First-principles data

1. SrCo2N2 [I4/mcm], (100) surface, 6.0 Å film: r2SCAN mean nearest-neighbor separation 1.902 Å, z<sub>max</sub> − z<sub>min</sub> of the slab's atomic positions 4.750 Å, shortest interatomic contact 1.705 Å
2. VFePtPd [I-4m2]: PBEsol (remark: doubtful; without LO-TO splitting) ω<sub>max</sub>(Γ) 214 cm⁻¹
3. (11-20) CaCu<sub>2</sub>Si surface [R-3m], 6.1 Å thick: HSE06 (remark: doubtful: it includes the strain energy of another functional's geometry) γ<sub>surf</sub> 1.21 J m-2
4. GeSi<sub>12</sub>C [R3m], In<sub>Ge</sub> center, 1/4 substitution: PBEsol ΔE<sub>sub</sub> 1.39 eV
5. NbW2ReSe8 [Imm2], neutral W-on-Se antisite (site 1 of 4), 24-atom cell: r2SCAN+rVV10 mean radial displacement of the defect's first coordination shell (positive outward) -0.169 Å, maximum host-atom displacement Δr<sub>max</sub> 0.308 Å
6. Ta<sub>2</sub>MoN<sub>3</sub> [P-62m]: PET-OMAD-S (machine-learned potential) modulus of rigidity (Hill average) 163.8 GPa, isotropic Young's modulus in the Voigt–Reuss–Hill (VRH) scheme 418.6 GPa, elastic constant C<sub>11</sub> 498.6 GPa, elastic constant C<sub>12</sub> 238.0 GPa, elastic constant C<sub>13</sub> 174.2 GPa, elastic constant C<sub>33</sub> 661.8 GPa
7. (0 0 1) TiTa<sub>5</sub>W<sub>6</sub> surface [Immm], 6.8 Å thick: TM electronic DOS in a window of about ±0.2 eV centered on the Fermi energy 1.021 states/eV per atom
8. CdI2-type SiS<sub>2</sub> [P-3m1], Br<sub>S</sub> center, 1/36 substitution: r2SCAN+rVV10 calculated largest eigenvalue gap in the neighborhood of the Fermi level 1.632 eV, calculated energy of the lowest unoccupied state relative to the highest occupied state 0.000 eV
9. BaPdSi [P213]: r2SCAN calculated band gap E<sub>g</sub> 0.00 eV
10. Rb4AlIn3Bi4H4 [P3m1]: PBEsol formation energy referenced to the P3m1 phases of RbInBiH and RbAlBiH 1.023 meV per atom
11. ZrGe [Pnma], (001) surface, 5.4 Å film: PBEsol γ<sub>surf</sub> 1.55 J m-2
12. CrAl<sub>2</sub>, film with its surfaces parallel to the (001) planes, about 12 Å thick, with magnesium in place of the outermost aluminum: HSE06 net spin moment 1.13 Bohr magnetons per atom